{"compound": "Ta(NtBu)(NMe2)3 adsorbed on hydroxylated α-Al2O3(0001), with 15.3 bridging OH per nm²", "system": "molecularly adsorbed at 0.73 per nm²", "method": "r2SCAN+rVV10", "remark": "not checked against measurements", "adsorption energy (negative if bound) [eV]": -1.14}
{"compound": "coherent epitaxial Os layer on clean TiN(100)", "method": "GGA-PBEsol", "remark": "the same calculation in r2SCAN+rVV10 missed its lab check on wetting", "energy per atom to add monolayer 1 from the unstrained bulk metal (negative if it wets) [eV]": 2.42, "energy per atom to add monolayer 2 from the unstrained bulk metal [eV]": -0.09, "energy per atom to add monolayer 3 from the unstrained bulk metal [eV]": 0.88, "change in surface energy from the first monolayer, against the bulk metal [J/m²]": 4.35, "binding energy per atom of the first monolayer against free atoms (positive if bound) [eV]": 7.04}
{"compound": "(2×1) phase of Cl-covered Ge(001)", "system": "reaction H2(g) + Cl* → H* + HCl(g) (exchange with a surface group; the two bonds swap partners) at a surface Ge atom, periodic surface cell, 2.56 nm²", "method": "r2SCAN+rVV10", "H-Ge distance at the transition state (a bond that the reaction forms) [Å]": 1.85, "H-Cl distance at the transition state (a bond that the reaction forms) [Å]": 1.88, "H-H distance at the transition state (a bond that the reaction breaks) [Å]": 0.85, "Ge-Cl distance at the transition state (a bond that the reaction breaks) [Å]": 2.82, "lower bound on the transition state's imaginary frequency [cm-1]": 587}
{"compound": "gas-phase ion-pair formation e⁻ + ZrMe4 → ZrMe3⁺ + CH3⁻ + e⁻", "method": "r2SCAN-D4//ωB97X-D3(BJ)", "remark": "not checked against measurements", "thermochemical threshold energy at 0 K [eV]": 9.40}
{"compound": "amorphous Ga-Zn-O with Ga:Zn = 1:1", "system": "O atom (of a hydroxyl; neighbours Zn at 2.05 Å (which has 4 O), Zn at 2.05 Å (4 O), Ga at 2.19 Å (5 O); H at 0.977 Å; 0.98 Å from the defect) at interstitial H (charge +1; as a hydroxyl; nearest metals Zn at 2.4 Å, Zn at 2.4 Å, Zn at 2.5 Å, Ga at 2.6 Å and Ga at 2.7 Å)", "method": "LAK on r2SCAN geometries", "remark": "such values missed their lab check; a learned potential made the glass; includes a lasting rearrangement of the glass", "quadrupole coupling C_Q of ¹⁷O [MHz]": -5.67, "field-gradient asymmetry η": 0.44}
{"compound": "Al(N(CH₃)₂)2(Me-AMD) adsorbed on the Al/Co-terminated CoAl(110) surface", "system": "Me-amd: N,N'-dimethylacetamidinate", "method": "r2SCAN+rVV10//rev-vdW-DF2", "remark": "the same calculation in rev-vdW-DF2 missed its lab check on binding energies; the slab's lower magnetic state isn't used", "harmonic free energy of adsorption at 10 Pa (200 °C) [eV]": -0.66, "harmonic free energy of adsorption at 10 Pa (300 °C) [eV]": -0.29, "harmonic free energy of adsorption at 10 Pa (400 °C) [eV]": 0.08}
{"compound": "amorphous indium gallium zinc oxide with an atomic ratio of In:Ga:Zn = 5:1:3", "system": "O atom (bonded to 3 In and 1 Zn; 3.24 Å from the defect) at interstitial H (charge -1; as a hydroxyl; nearest metals In at 2.5 Å, In at 2.6 Å, In at 2.6 Å, In at 2.7 Å and Zn at 3.4 Å)", "method": "r²SCAN", "remark": "not checked against measurements; a learned potential made the glass; it may ionize in a larger cell; metals trap two of the electrons, and in HSE06 such forms are almost never as stable as charge +1; includes a lasting rearrangement of the glass; without the cell's charged background, about 0.2 eV higher per unit of positive charge; with the core hole its sign may differ", "initial-state O 1s binding-energy shift (relative to its element's mean in the defect-free film) [eV]": 0.19, "initial-state O 1s binding-energy shift (relative to the same atom without the defect) [eV]": 0.50}
{"compound": "the reaction SiHCH3* → SiCH3* + H* on Ni/Si-terminated NiSi(111)", "method": "rev-vdW-DF2", "remark": "the surface itself rearranges; the saddle is mainly another motion than the bond's breaking", "Si-H distance in the transition state (breaking bond) [Å]": 1.85, "magnitude of the transition state's imaginary frequency (rigid slab) [cm-1]": 152, "net Bader charge on the adsorbate in the transition state [e]": 0.21, "zero-point correction to the forward barrier [eV]": -0.05}
{"compound": "Si0.5Ge0.5(100)-(2×1), with one H on each dimer atom", "system": "etch step H(g) → H (on the site's own Si), with the surface's Ge-Si parted (the first reaction of H• near the Si-Ge dimer bond of (*Ge)2(*GeH)SiH), at a site where one Si atom starts bonded to H at 1.49, Ge at 2.38, Ge at 2.39, Ge at 2.44 Å, 1.22 nm² cell", "method": "RPBE//r2SCAN+rVV10", "remark": "not checked against measurements; one random arrangement of the alloy", "reaction energy (from the separated reactants to the product) [eV]": -1.15}
{"compound": "Re(0001) with 3.8×10¹⁴ cm⁻² Cl adsorbed on the terrace", "system": "etch step *ReO3 + *Cl → ReO3Cl(g) (the Re is an adatom, and takes Cl from the terrace), 1.05 nm^2 surface supercell", "method": "r2SCAN+rVV10", "remark": "not checked against measurements; other bonds change too", "reaction energy (to the separated products) [eV]": 4.33, "reaction energy (to the adsorbed products, before desorption) [eV]": 0.20, "desorption energy of the gaseous product [eV]": 4.14, "desorption energy of the gaseous product (from its lowest adsorbed form found) [eV]": 3.44}
{"compound": "hydroxylated (1̄11) surface of monoclinic HfO₂ with 2.3 terminal and 2.3 bridging OH groups per nm²", "system": "O atom (in C6H18HfN3O3; bonded to C, O and Hf) of the adsorbed product of the step O-Hf(NMe2)3* + O3 → O-Hf(NMe2)2(NMeCH2-OOOH)* (earlier: Hf(NMe2)4 binds at O-H and loses NMe2 as HNMe2), surface concentration Γ = 0.76 nm⁻²", "method": "r2SCAN ΔSCF on r2SCAN+rVV10 geometries", "remark": "not checked against measurements; the product may have lower forms", "initial-state part of the O 1s shift (relative to O bonded to O in gaseous O3) [eV]": -0.74}
{"compound": "Si-doped β-Ga₂O₃ (C2/m, 2.5% of Ga sites substituted, 9.5×10²⁰ cm⁻³)", "system": "periodic array of neutral dopants, site beside 4 O, at the undoped r2SCAN lattice", "method": "r²SCAN", "remark": "not checked against measurements", "change from spin-orbit coupling in the Fermi level's depth in the band (undoped host with as many electrons in rigid bands) [eV]": 0.000}
{"compound": "removal of OAc from gaseous Pt(OAc)₂ to leave Pt(OAc)", "method": "PBE0-D3(BJ)//ωB97X-D3(BJ)", "remark": "not checked against measurements", "bond dissociation energy at 0 K [eV]": 4.66}
{"compound": "wurtzite-phase Al₀.₆₇Sc₀.₃₃N in which phosphorus occupies 4.17% of the anion positions", "system": "zero pressure, one Al₃₂Sc₁₆P₂N₄₆ SQS", "method": "r2SCAN+rVV10", "remark": "this method missed its lab check", "optical permittivity perpendicular to c": 5.17, "optical permittivity along c": 5.54}
{"compound": "chlorine-assisted abstraction N₂H₄* + Cl* → NH₂NH* + HCl* on Ru(0001) precovered with 6.9 Cl per nm²", "system": "cell cross-section 1.02 nm^2", "method": "rev-vdW-DF2", "remark": "the barrier may be too high, as the path starts above the reactants' lowest state", "N-H distance in the transition state (breaking bond) [Å]": 2.26, "H-Cl distance in the transition state (forming bond) [Å]": 1.30, "magnitude of the transition state's imaginary frequency (rigid slab) [cm-1]": 268, "net Bader charge on the adsorbate in the transition state [e]": -0.17, "zero-point correction to the forward barrier [eV]": -0.20}
{"compound": "Mo(CH2CHCH2)(CO)2 adsorbed on Mo(110)", "method": "rev-vdW-DF2", "shortest bond from adsorbate Mo to surface Mo [Å]": 2.55, "shortest bond from adsorbate C to surface Mo [Å]": 2.12, "shortest bond from adsorbate H to surface Mo [Å]": 2.06, "shortest bond from adsorbate O to surface Mo [Å]": 2.08, "C-H bond length within the adsorbate [Å]": 1.15, "longest Mo-C bond length within the adsorbate [Å]": 2.42}